Relaxed structures from a DFT study of W on Hf's site near the interface of amorphous HfO2 on amorphous SiO2

They can include metastable forms and reference structures, such as a clean host or a free molecule. Learned potentials proposed many of the starting structures, and made any amorphous part.

A periodic cell (Hf39O150Si35W, charge +4), relaxed in r2SCAN:
225
Lattice="11 0 0 0 11 0 0 0 24.3671" pbc="T T T"
W 3.42 0.038 0.176
Si 7.979 2.299 0.248
O 6.872 3.505 0.204
Hf 7.822 7.24 0.283
O 1.277 3.234 0.461
Hf 4.446 7.005 0.542
O 7.054 1.143 0.99
O 1.142 8.607 1.017
O 1.75 0.492 1.145
O 9.289 2.745 1.146
Hf 10.501 4.58 1.114
O 6.114 8.066 1.18
O 8.867 8.565 1.431
O 3.58 9.688 1.43
O 4.13 1.171 1.489
O 8.629 5.714 1.484
Hf 7.283 10.055 1.513
Hf 10.962 10.539 1.569
O 9.072 0.061 2.042
Hf 2.315 2.314 2.078
O 0.621 5.801 2.223
O 3.46 6.678 2.268
O 4.135 3.416 2.572
Hf 5.687 1.998 2.731
O 0.172 1.279 2.907
O 5.714 10.832 2.868
O 7.387 2.997 3.015
Hf 1.495 7.612 2.956
O 0.097 9.21 3.093
Hf 9.232 1.857 3.154
O 9.812 4.097 3.249
Hf 7.905 4.955 3.307
O 1.449 3.432 3.423
O 7.446 9.188 3.375
Hf 3.69 10.398 3.4
Hf 9.252 8.346 3.456
O 5.997 5.539 3.625
Hf 4.019 5.209 3.668
O 2.632 1.04 3.77
O 2.792 8.73 4.105
Hf 0.373 5.007 4.306
O 10.876 7.094 4.304
O 8.132 0.603 4.372
O 8.325 6.707 4.362
O 2.192 5.973 4.513
O 5.437 1.677 4.66
Hf 6.564 10.2 4.876
Hf 1.14 1.876 4.986
O 10.035 2.264 5.153
O 4.551 10.213 5.177
O 3.869 3.887 5.273
O 9.278 9.115 5.362
O 7.668 4.452 5.469
O 4.471 6.31 5.527
O 6.098 8.233 5.467
O 0.316 0.11 5.722
Hf 6.556 6.276 5.743
O 1.286 3.844 5.793
O 10.211 5.283 6.004
Hf 9.208 0.277 6.074
Hf 4.092 8.389 6.104
Hf 9.859 7.294 6.195
Hf 4.469 2.234 6.326
O 2.452 1.632 6.568
Hf 9.121 3.583 6.588
Hf 2.787 5.162 6.558
O 7.272 10.643 6.708
O 8.396 1.806 7.136
O 8.085 6.838 7.056
O 0.502 8.009 7.083
O 2.77 9.721 7.314
Hf 0.809 10.044 7.33
O 3.166 7.021 7.41
O 4.898 0.571 7.519
O 5.943 2.884 7.581
O 9.775 10.32 7.794
O 0.035 3.088 7.882
O 3.459 3.681 7.889
O 5.065 8.743 7.853
O 1.294 5.474 7.989
O 5.877 5.79 7.997
Hf 6.786 1 8.251
Hf 1.861 2.253 8.486
O 8.83 4.244 8.476
O 0.856 0.52 8.721
Hf 1.694 7.378 8.769
Hf 7.837 6.062 8.934
Hf 4.042 10.318 8.95
Hf 5.137 4.018 9.231
Hf 10.846 4.64 9.225
O 9.849 6.505 9.196
Hf 4.925 7.355 9.319
O 3.361 1.26 9.463
O 0.471 8.946 9.498
O 8.462 1.173 9.64
O 3.202 8.47 9.622
O 6.097 10.439 9.568
O 6.954 7.615 9.765
Hf 10.052 10.85 9.773
O 3.83 5.761 9.873
O 5.995 2.21 10.028
O 1.406 3.489 10.221
O 6.883 4.663 10.162
O 1.093 6.231 10.463
Hf 7.994 2.961 10.582
O 9.084 9.256 10.63
O 9.89 3.68 10.858
Hf 10.46 7.694 10.868
O 4.014 3.616 10.979
Hf 7.067 9.329 10.998
O 10.855 0.85 11.218
O 5.123 8.309 11.257
O 3.91 10.563 11.252
Hf 4.236 1.646 11.398
Hf 2.627 5.044 11.434
O 9.069 6.59 11.834
Hf 0.314 2.595 11.894
O 7.41 10.94 12.047
Si 4.228 9.294 12.218
O 2.421 1.877 12.348
O 7.873 2.483 12.435
O 0.449 7.961 12.517
O 5.484 1.533 12.893
O 3.509 5.925 12.936
O 7.324 8.15 12.876
Si 7.065 1.188 13.014
O 1.075 4.311 12.963
O 3.033 8.707 13.124
Si 8.477 7.019 13.259
O 5.352 9.729 13.343
O 0.373 1.887 13.784
Si 1.921 1.443 13.872
O 7.759 5.851 14.1
Si 0.142 7.657 14.072
Si 6.263 8.613 14.088
O 2.103 10.884 14.08
O 9.685 4.17 14.224
O 9.53 7.8 14.216
Si 4.332 6.056 14.321
O 5.408 7.289 14.35
Si 0.274 4.593 14.413
O 7.593 0.837 14.491
Si 2.413 9.372 14.487
O 5.042 4.614 14.567
O 0.51 6.175 14.559
O 2.812 2.247 14.927
O 1.036 8.675 14.944
Si 8.421 4.753 15.106
O 7.224 9.264 15.197
O 7.214 3.825 15.7
O 3.456 6.362 15.667
O 3.463 9.352 15.725
Si 7.654 10.78 15.695
O 0.698 3.944 15.822
Si 5.601 3.973 15.958
Si 3.365 2.08 16.446
O 4.909 2.558 16.36
O 9.145 5.443 16.371
O 9.081 10.902 16.459
O 6.473 0.129 16.719
O 3.066 0.581 16.944
O 0.198 1.527 16.859
Si 0.815 3.023 17.148
Si 4.176 6.32 17.129
O 5.111 4.979 17.159
Si 3.333 10.022 17.211
O 2.421 2.979 17.413
O 5.247 7.526 17.377
Si 9.968 0.714 17.557
Si 8.869 5.755 17.928
O 7.583 6.674 18.043
O 2.284 9.131 18.062
Si 6.138 10.477 18.141
O 4.616 10.009 18.162
O 3.065 6.551 18.285
O 9.089 1.839 18.359
O 0.054 3.565 18.482
O 10.147 6.516 18.531
Si 6.41 7.619 18.517
O 6.974 9.142 18.539
O 8.571 4.392 18.742
O 10.51 10.683 18.692
Si 9.587 3.198 19.104
Si 2.531 7.882 19.08
O 6.429 0.625 19.2
O 1.161 7.551 19.806
Si 10.604 7.223 19.895
O 5.865 7.106 19.963
O 9.779 8.596 20.151
Si 10.023 10.19 20.157
O 3.569 8.271 20.283
Si 7.187 0.561 20.598
O 8.686 10.98 20.582
O 9.564 3.043 20.738
Si 4.688 7.388 21.041
O 7.136 2.088 21.096
O 10.389 6.226 21.161
O 0.144 10.529 21.297
O 6.334 10.565 21.532
O 3.973 6.052 21.63
Si 8.322 2.934 21.771
O 7.731 4.375 22.273
O 5.404 8.198 22.298
O 2.423 3.89 22.415
O 5.131 3.949 22.595
O 0.795 1.655 22.677
Si 3.755 4.821 22.674
Si 10.383 6.65 22.714
Si 0.482 0.055 22.762
Si 6.041 9.618 22.756
O 0.594 7.747 22.92
O 8.63 2.082 23.148
O 8.965 7.3 23.093
Si 1.838 2.7 23.334
Si 6.477 4.472 23.312
O 1.913 10.14 23.288
O 3.099 1.674 23.644
O 4.817 10.444 23.56
O 10.613 5.385 23.729
O 3.148 7.956 23.797
Si 1.655 8.499 23.839
O 7.227 9.473 23.839
O 6.286 5.962 23.974
O 10.518 10.667 23.972
O 3.672 5.32 24.204

A periodic cell (Hf39O150Si35W, charge +2), relaxed in r2SCAN:
225
Lattice="11 0 0 0 11 0 0 0 24.3671" pbc="T T T"
Si 8.2 2.182 0.037
W 3.501 10.974 0.142
Hf 7.772 7.141 0.308
O 7.335 0.937 0.522
O 1.253 3.351 0.559
Hf 4.332 6.806 0.766
O 9.404 2.701 1
Hf 10.473 4.629 1.126
O 1.135 8.572 1.095
O 4.038 9.623 1.277
O 6.1 7.287 1.424
O 8.616 5.651 1.503
O 8.787 8.578 1.485
O 2.019 0.156 1.593
O 4.159 1.204 1.552
Hf 7.395 10.164 1.587
Hf 0.047 10.552 1.629
O 9.134 0.098 2.112
Hf 2.297 2.254 2.117
O 0.557 5.791 2.288
O 3.265 6.555 2.387
O 4.052 3.434 2.669
O 0.236 1.326 2.821
O 7.363 2.925 2.827
O 5.802 10.995 2.886
Hf 5.567 2.068 2.954
Hf 1.372 7.61 3.027
O 10.981 9.207 3.124
Hf 9.267 1.896 3.173
O 9.759 4.059 3.238
Hf 3.636 10.438 3.236
Hf 7.835 4.916 3.319
O 7.389 9.252 3.431
O 1.463 3.45 3.457
Hf 9.157 8.33 3.507
O 5.914 5.368 3.735
Hf 3.917 5.172 3.813
O 2.748 1.145 3.898
O 2.69 8.83 3.9
O 8.192 6.69 4.32
O 8.146 0.665 4.39
Hf 0.343 4.966 4.371
O 10.774 7.078 4.351
O 2.101 6.013 4.657
O 5.498 1.708 4.862
Hf 6.505 10.285 4.914
O 4.491 10.162 5.041
Hf 1.213 1.952 5.067
O 10.067 2.288 5.15
O 3.837 3.894 5.397
O 7.686 4.406 5.446
O 9.257 9.101 5.404
O 6.109 8.264 5.521
O 4.445 6.367 5.566
O 0.327 0.145 5.721
Hf 6.53 6.296 5.735
O 1.246 3.855 5.863
Hf 9.209 0.288 6.09
O 10.172 5.311 6.051
Hf 4.119 8.428 6.191
Hf 9.858 7.315 6.273
Hf 4.437 2.259 6.492
Hf 9.129 3.588 6.628
O 2.425 1.647 6.691
Hf 2.699 5.176 6.656
O 7.278 10.668 6.72
O 8.053 6.821 7.069
O 0.496 8.051 7.136
O 8.402 1.811 7.157
O 2.787 9.75 7.321
Hf 0.827 10.095 7.327
O 4.906 0.55 7.534
O 3.128 7.049 7.465
O 5.936 2.905 7.693
O 9.793 10.351 7.807
O 5.08 8.757 7.892
O 10.98 3.064 8.029
O 3.422 3.705 7.989
O 1.237 5.512 8.07
O 5.835 5.803 8.069
Hf 6.788 1 8.273
O 8.785 4.271 8.487
Hf 1.809 2.271 8.595
O 0.885 0.489 8.771
Hf 1.671 7.421 8.848
Hf 7.786 6.061 8.963
Hf 4.033 10.372 8.99
O 9.792 6.524 9.237
Hf 5.114 4.042 9.315
Hf 10.789 4.642 9.278
Hf 4.903 7.386 9.365
O 3.354 1.292 9.522
O 0.426 8.964 9.566
O 6.088 10.461 9.614
O 8.422 1.165 9.687
O 3.187 8.525 9.662
O 6.934 7.624 9.824
Hf 10.062 10.848 9.787
O 3.8 5.806 9.934
O 5.963 2.221 10.128
O 6.876 4.661 10.229
O 1.372 3.547 10.289
O 1.063 6.3 10.538
Hf 7.946 2.928 10.674
O 9.043 9.295 10.663
O 9.82 3.722 10.925
Hf 10.394 7.711 10.904
O 3.987 3.653 11.047
Hf 7.041 9.365 11.047
O 10.806 0.927 11.203
O 5.11 8.332 11.302
O 3.908 10.592 11.293
Hf 4.214 1.673 11.448
Hf 2.595 5.083 11.493
Hf 0.267 2.642 11.942
O 8.986 6.648 11.904
Si 4.175 9.3 12.235
O 7.345 10.898 12.213
O 2.368 1.91 12.339
O 7.846 2.438 12.532
O 0.308 8.051 12.574
O 1.072 4.4 12.936
O 5.431 1.552 12.974
O 3.541 5.908 13.004
O 7.244 8.191 12.991
O 2.913 8.676 13.02
Si 6.999 1.175 13.138
Si 8.395 7.053 13.334
O 5.218 9.718 13.439
Si 1.875 1.436 13.85
O 0.359 1.964 13.815
O 1.966 10.859 13.945
Si 0.029 7.701 14.119
O 7.741 5.841 14.167
Si 6.174 8.656 14.193
O 9.716 4.181 14.262
O 9.426 7.829 14.321
Si 0.299 4.645 14.392
Si 4.361 6.012 14.388
Si 2.282 9.362 14.369
O 5.383 7.292 14.48
O 5.118 4.585 14.6
O 0.451 6.228 14.572
O 7.445 0.883 14.667
O 2.881 2.112 14.891
O 0.935 8.717 14.968
Si 8.464 4.764 15.15
O 7.08 9.354 15.337
O 3.373 9.306 15.548
O 0.872 3.994 15.742
O 3.459 6.225 15.733
O 7.286 3.817 15.772
Si 7.742 10.798 15.815
Si 5.659 3.876 15.965
O 9.33 10.839 16.233
O 5.039 2.396 16.262
Si 3.48 1.96 16.385
O 9.231 5.468 16.395
O 0.426 1.516 16.683
O 3.116 0.499 16.959
Si 1.021 3.017 17.009
Si 3.382 9.915 17.04
O 7.01 0.17 17.202
O 5.077 4.771 17.209
Si 4.138 6.107 17.205
Si 10.159 0.723 17.326
O 2.607 2.955 17.329
O 5.177 7.299 17.56
O 4.849 9.818 17.599
O 9.22 1.916 17.942
Si 8.941 5.78 17.947
O 2.432 9.021 17.997
O 7.544 6.508 18.052
O 0.241 3.547 18.337
O 2.967 6.341 18.307
Si 6.189 10.289 18.257
O 10.114 6.679 18.574
Si 6.378 7.402 18.632
O 10.685 10.84 18.609
O 6.923 8.922 18.727
Si 9.76 3.141 18.844
O 8.771 4.392 18.759
Si 2.592 7.768 19.021
O 5.885 0.179 19.581
O 1.229 7.567 19.811
Si 10.656 7.356 19.929
O 8.464 10.948 19.86
Si 9.966 10.395 19.996
O 5.941 6.865 20.11
O 3.694 8.161 20.157
O 9.977 8.807 20.178
O 9.734 2.72 20.433
Si 7.11 0.375 20.589
O 7.205 1.932 21.004
Si 4.731 7.34 21.078
O 10.362 6.401 21.207
O 10.55 0.094 21.368
Si 8.493 2.775 21.43
O 3.99 6.087 21.781
O 8.01 4.229 21.866
O 7.003 10.459 21.904
O 5.329 8.356 22.214
O 5.34 3.938 22.294
O 2.602 3.918 22.543
O 0.6 2.171 22.614
Si 10.555 0.942 22.722
Si 3.995 4.76 22.711
Si 10.377 6.827 22.771
O 9.041 1.892 22.85
Si 6.761 4.423 22.912
O 0.619 7.888 22.937
Si 6.047 9.63 22.863
O 9.019 7.546 23.184
O 4.884 10.719 23.345
Si 1.802 2.85 23.438
O 6.701 5.91 23.465
O 2.222 10.005 23.582
O 10.595 5.527 23.764
O 2.83 1.653 23.869
O 3.079 7.636 23.896
Si 1.718 8.448 23.941
O 10.619 0.115 24.074
O 7.176 3.375 24.099
O 6.853 9.194 24.189
O 4.133 5.051 24.301

A periodic cell (Hf39O150Si35W, charge +2), relaxed in r2SCAN:
225
Lattice="11 0 0 0 11 0 0 0 24.3671" pbc="T T T"
W 3.417 10.88 0.05
Si 7.968 2.275 0.245
O 6.901 3.51 0.202
Hf 7.832 7.192 0.349
O 1.295 3.232 0.524
Hf 4.51 6.834 0.654
O 7.026 1.14 0.987
O 4.016 1.416 0.96
O 9.281 2.722 1.131
Hf 10.435 4.559 1.147
O 1.163 8.472 1.081
O 3.909 9.618 1.227
O 6.151 7.941 1.257
O 1.997 0.158 1.524
O 8.63 5.686 1.531
O 8.833 8.579 1.456
Hf 7.262 10.067 1.519
Hf 10.998 10.516 1.59
O 9.081 0.064 1.985
Hf 2.293 2.222 2.102
O 0.61 5.71 2.233
O 3.443 6.578 2.318
O 4.113 3.328 2.634
Hf 5.649 1.974 2.692
O 5.563 10.882 2.742
O 0.203 1.257 2.812
O 7.359 2.943 3
Hf 1.403 7.523 2.969
Hf 9.248 1.841 3.149
O 0.023 9.163 3.091
O 9.79 4.045 3.257
Hf 3.54 10.317 3.269
O 1.451 3.388 3.424
Hf 7.875 4.893 3.397
O 7.392 9.289 3.407
Hf 9.174 8.354 3.498
O 5.969 5.479 3.595
Hf 3.996 5.144 3.727
O 2.741 1.075 3.832
O 2.69 8.696 3.985
O 8.147 0.608 4.342
Hf 0.378 4.925 4.348
O 10.8 7.023 4.286
O 8.241 6.72 4.367
O 2.159 5.936 4.551
O 5.528 1.574 4.68
Hf 6.45 10.333 4.868
Hf 1.206 1.893 5.04
O 4.43 10.154 5.045
O 10.07 2.239 5.14
O 3.901 3.845 5.319
O 9.318 9.091 5.379
O 7.684 4.437 5.477
O 4.479 6.301 5.524
O 6.083 8.272 5.471
O 0.341 0.098 5.71
O 1.285 3.807 5.824
Hf 6.551 6.327 5.756
O 10.198 5.262 6.028
Hf 9.213 0.238 6.058
Hf 4.101 8.382 6.144
Hf 9.871 7.264 6.213
Hf 4.496 2.177 6.335
O 2.47 1.606 6.617
Hf 9.156 3.541 6.627
Hf 2.753 5.106 6.593
O 7.266 10.636 6.655
O 8.399 1.772 7.116
O 8.084 6.848 7.073
O 0.505 7.981 7.086
O 2.781 9.699 7.31
Hf 0.815 10.024 7.321
O 3.118 6.998 7.374
O 4.909 0.51 7.49
O 5.949 2.855 7.581
O 9.783 10.316 7.783
O 3.455 3.65 7.926
O 5.077 8.69 7.859
O -0.001 3.027 7.986
O 1.287 5.439 8.035
O 5.88 5.782 8.011
Hf 6.783 0.974 8.242
Hf 1.85 2.227 8.534
O 8.807 4.219 8.49
O 0.887 0.467 8.721
Hf 1.706 7.356 8.785
Hf 7.834 6.041 8.944
Hf 4.046 10.317 8.952
Hf 5.141 3.992 9.23
O 9.839 6.473 9.229
Hf 10.839 4.599 9.26
Hf 4.936 7.346 9.359
O 3.36 1.233 9.499
O 0.475 8.92 9.491
O 8.46 1.147 9.63
O 3.215 8.458 9.629
O 6.097 10.416 9.565
O 6.967 7.586 9.805
Hf 10.07 10.835 9.761
O 3.826 5.753 9.868
O 6.003 2.188 10.027
O 6.885 4.643 10.177
O 1.414 3.481 10.262
O 1.11 6.241 10.499
Hf 7.999 2.933 10.583
O 9.096 9.243 10.623
O 9.882 3.67 10.899
Hf 10.485 7.689 10.886
O 4.028 3.606 10.982
Hf 7.085 9.332 11
O 10.857 0.868 11.187
O 5.139 8.304 11.29
O 3.921 10.549 11.291
Hf 4.233 1.633 11.413
Hf 2.625 5.025 11.444
Hf 0.312 2.579 11.945
O 9.13 6.584 11.899
O 7.431 10.916 12.071
Si 4.252 9.29 12.256
O 2.431 1.885 12.375
O 7.885 2.459 12.44
O 0.459 8.052 12.527
O 5.497 1.518 12.9
O 3.559 5.909 12.921
O 7.349 8.142 12.883
Si 7.076 1.167 13.023
O 1.092 4.337 12.955
O 3.076 8.689 13.18
Si 8.525 7.048 13.304
O 5.38 9.725 13.381
O 0.392 1.875 13.811
Si 1.937 1.446 13.904
Si 0.176 7.713 14.079
Si 6.298 8.604 14.1
O 2.175 10.89 14.099
O 7.807 5.903 14.176
O 9.564 7.863 14.247
O 9.716 4.196 14.27
Si 4.367 6.046 14.312
Si 0.308 4.636 14.406
O 5.44 7.283 14.376
O 7.608 0.836 14.51
O 0.524 6.219 14.537
Si 2.467 9.385 14.536
O 5.086 4.612 14.574
O 2.836 2.253 14.953
O 1.078 8.699 14.98
Si 8.472 4.793 15.164
O 7.281 9.246 15.199
O 3.453 6.349 15.634
Si 7.676 10.77 15.703
O 7.254 3.875 15.764
O 0.775 4.007 15.813
O 3.511 9.358 15.78
Si 5.627 3.982 15.978
O 4.944 2.559 16.379
O 9.224 5.482 16.424
Si 3.392 2.082 16.465
O 9.09 10.921 16.506
O 6.459 0.064 16.703
O 0.21 1.594 16.826
O 3.077 0.586 16.974
Si 0.861 3.076 17.13
Si 4.129 6.3 17.114
O 5.094 4.987 17.159
Si 3.374 10.032 17.264
O 2.455 2.993 17.435
O 5.115 7.556 17.446
Si 9.995 0.787 17.549
Si 8.832 5.85 17.945
O 7.43 6.591 17.916
O 2.328 9.111 18.098
O 2.983 6.464 18.244
Si 6.179 10.444 18.151
O 9.101 1.928 18.306
O 4.63 10.094 18.262
O 0.084 3.625 18.463
Si 6.34 7.573 18.512
O 6.963 9.071 18.535
O 9.94 6.811 18.6
O 10.602 10.827 18.725
O 8.627 4.498 18.799
O 6.646 0.588 19.15
Si 9.613 3.264 19.081
Si 2.532 7.811 19.058
O 1.167 7.46 19.78
O 5.885 7.05 19.994
Si 10.595 7.351 19.96
O 3.568 8.158 20.272
Si 10.238 10.417 20.25
O 10.042 8.823 20.366
Si 7.317 0.56 20.586
O 8.87 0.151 20.677
O 9.56 3.038 20.698
O 7.136 2.08 21.084
Si 4.702 7.339 21.068
O 10.319 6.298 21.169
O 0.375 10.942 21.331
O 6.532 10.442 21.434
O 4.031 6.009 21.728
Si 8.35 2.9 21.758
O 7.82 4.356 22.273
O 5.36 8.234 22.289
O 2.531 3.844 22.486
O 5.242 3.888 22.518
O 0.246 2.308 22.607
Si 3.878 4.745 22.743
Si 10.362 6.633 22.746
Si 6.045 9.642 22.702
Si 0.535 0.676 22.75
O 0.618 7.658 22.973
O 8.573 2.014 23.136
O 8.98 7.333 23.157
O 2.171 1.226 23.305
Si 1.595 2.85 23.315
Si 6.549 4.452 23.284
O 4.827 10.622 23.306
O 2.15 9.836 23.464
O 10.573 5.33 23.724
O 6.349 5.948 23.908
O 3.132 7.575 23.902
Si 1.72 8.305 23.925
O 7.126 9.487 23.884
O 10.82 10.998 24.002
O 3.882 5.077 24.319

A periodic cell (Hf39O150Si35W, net moment 2 μB), relaxed in r2SCAN:
225
Lattice="11 0 0 0 11 0 0 0 24.3671" pbc="T T T"
O 6.981 3.656 0.108
Si 7.953 2.358 0.22
Hf 7.983 7.32 0.219
W 3.328 10.851 0.18
O 1.146 3.35 0.62
Hf 4.292 7.724 0.804
O 6.962 1.244 0.931
O 1.588 0.371 1.141
O 9.261 2.792 1.12
O 0.96 8.411 1.129
Hf 10.528 4.579 1.191
O 6.219 8.012 1.23
O 9.097 8.7 1.404
Hf 7.225 10.086 1.442
O 8.669 5.853 1.592
Hf 10.89 10.383 1.601
O 9.034 0.17 1.774
O 3.994 0.901 1.834
O 3.514 9.41 1.78
Hf 2.282 2.151 2.026
O 0.632 5.813 2.29
O 3.446 6.779 2.399
O 4.121 3.41 2.526
Hf 5.623 1.967 2.684
O 0.085 1.187 2.937
O 5.834 10.804 2.924
O 7.34 2.999 2.993
Hf 9.214 1.851 3.097
Hf 1.555 7.641 3.099
O 7.505 9.111 3.25
O 0.095 9.287 3.221
O 9.782 4.078 3.256
Hf 7.878 4.945 3.293
O 1.396 3.373 3.392
Hf 9.272 8.244 3.409
Hf 3.732 10.464 3.474
Hf 4.004 5.159 3.646
O 5.973 5.516 3.661
O 2.529 1.006 3.868
O 8.191 0.527 4.291
Hf 0.385 4.963 4.318
O 10.886 7.087 4.347
O 8.324 6.655 4.399
O 2.751 8.754 4.351
O 2.185 5.955 4.531
O 5.319 1.685 4.61
Hf 6.659 10.053 4.832
Hf 1.108 1.923 4.977
O 9.986 2.274 5.155
O 4.675 10.162 5.207
O 3.884 3.894 5.284
O 9.185 9.071 5.316
O 6.126 8.143 5.434
O 7.641 4.406 5.475
O 4.447 6.292 5.551
O 0.279 0.118 5.703
O 1.275 3.846 5.803
Hf 6.517 6.2 5.757
Hf 9.192 0.293 6.046
O 10.18 5.279 6.02
Hf 4.081 8.36 6.083
Hf 9.805 7.278 6.188
Hf 4.437 2.21 6.317
O 2.422 1.623 6.59
Hf 9.111 3.578 6.582
Hf 2.743 5.136 6.551
O 7.27 10.643 6.661
O 8.368 1.8 7.121
O 8.052 6.796 7.081
O 0.443 8.002 7.102
O 2.756 9.702 7.317
Hf 0.797 10.04 7.26
O 3.12 7.011 7.408
O 4.871 0.555 7.511
O 5.917 2.877 7.566
O 9.767 10.294 7.756
O 3.422 3.671 7.905
O 5.061 8.718 7.853
O 10.986 3.032 7.982
O 1.254 5.472 8.026
O 5.84 5.758 8.012
Hf 6.755 0.965 8.198
Hf 1.821 2.228 8.476
O 8.787 4.213 8.491
O 0.86 0.459 8.691
Hf 1.666 7.381 8.77
Hf 7.801 6.023 8.948
Hf 4.017 10.319 8.91
Hf 5.108 3.99 9.208
Hf 10.822 4.606 9.232
O 9.79 6.465 9.273
Hf 4.899 7.355 9.307
O 3.314 1.249 9.48
O 0.426 8.925 9.54
O 8.428 1.117 9.619
O 3.182 8.462 9.637
O 6.088 10.421 9.557
Hf 10.062 10.802 9.725
O 6.93 7.579 9.793
O 3.802 5.759 9.878
O 5.963 2.186 10.019
O 6.854 4.624 10.172
O 1.388 3.507 10.252
Hf 7.978 2.913 10.539
O 1.083 6.259 10.497
O 9.058 9.241 10.63
O 9.848 3.679 10.888
Hf 10.434 7.673 10.893
O 3.992 3.613 10.978
Hf 7.049 9.336 10.971
O 10.813 0.876 11.153
O 3.891 10.556 11.245
O 5.122 8.304 11.273
Hf 4.203 1.64 11.362
Hf 2.6 5.041 11.418
Hf 0.282 2.589 11.89
O 9.046 6.616 11.94
O 7.361 10.889 12.109
Si 4.198 9.287 12.195
O 2.385 1.866 12.327
O 7.847 2.441 12.404
O 0.389 7.99 12.56
O 5.44 1.538 12.881
O 3.509 5.896 12.948
Si 7.013 1.178 13.008
O 1.051 4.336 12.951
O 7.3 8.194 12.953
O 2.979 8.68 13.062
Si 8.454 7.074 13.348
O 5.263 9.737 13.374
Si 1.881 1.429 13.842
O 0.347 1.891 13.774
O 2.056 10.864 14.039
Si 0.109 7.665 14.109
Si 6.2 8.656 14.118
O 7.766 5.911 14.227
O 9.67 4.172 14.255
Si 4.338 6.041 14.32
O 9.506 7.861 14.309
Si 0.267 4.59 14.398
O 5.38 7.303 14.372
Si 2.385 9.357 14.427
O 7.495 0.894 14.526
O 5.091 4.618 14.566
O 0.453 6.175 14.589
O 2.811 2.206 14.89
O 1.04 8.658 14.969
Si 8.448 4.771 15.166
O 7.095 9.356 15.269
O 3.477 9.323 15.625
O 7.242 3.831 15.749
O 3.463 6.304 15.679
Si 7.664 10.845 15.72
O 0.731 3.929 15.799
Si 5.62 3.942 15.949
O 4.948 2.499 16.284
O 9.174 10.921 16.331
Si 3.398 2.038 16.385
O 9.211 5.404 16.445
O 0.271 1.496 16.844
O 6.715 0.271 16.942
O 3.105 0.545 16.903
Si 0.884 3 17.109
Si 4.187 6.251 17.137
Si 3.378 9.979 17.107
O 5.083 4.887 17.174
O 2.486 2.953 17.372
O 5.269 7.434 17.39
Si 10.008 0.697 17.496
O 4.718 9.919 17.949
Si 8.922 5.737 17.994
O 2.331 9.107 17.982
O 7.556 6.53 18.08
Si 6.208 10.398 18.182
O 9.148 1.834 18.307
O 3.073 6.507 18.282
O 0.144 3.527 18.464
Si 6.432 7.551 18.515
O 7.064 9.046 18.454
O 10.124 6.628 18.581
O 10.457 10.635 18.64
O 8.702 4.38 18.836
Si 2.591 7.884 19.029
Si 9.691 3.146 19.111
O 6.259 0.317 19.468
O 1.244 7.546 19.791
O 5.922 7.164 20.008
Si 10.688 7.251 19.952
O 3.651 8.371 20.162
Si 10.11 10.264 20.184
O 9.981 8.661 20.325
O 8.683 10.887 20.627
Si 7.191 0.502 20.742
O 9.707 2.924 20.733
O 7.252 2.094 20.915
Si 4.715 7.523 21.037
O 0.303 10.865 21.126
O 10.487 6.177 21.152
O 3.932 6.209 21.57
Si 8.406 2.874 21.713
O 6.402 10.845 21.974
O 7.795 4.323 22.083
O 5.364 8.393 22.267
Si 1.087 0.214 22.496
O 2.673 10.986 22.638
O 5.138 4.226 22.718
Si 10.541 6.503 22.737
O 0.883 1.819 22.832
O 2.511 4.137 22.771
Si 3.81 5.167 22.824
O 0.912 7.377 22.986
Si 6.119 9.65 22.982
O 8.595 2.036 23.117
Si 6.633 4.61 23.193
O 9.297 7.401 23.152
Si 1.917 2.855 23.586
O 6.715 6.131 23.639
O 0.467 10.026 23.594
O 10.543 5.201 23.703
O 7.493 9.303 23.795
Si 1.329 8.598 23.929
O 2.944 8.81 23.866
O 3.823 6.067 24.159
O 3.11 2.008 24.303
O 5.243 10.137 24.262
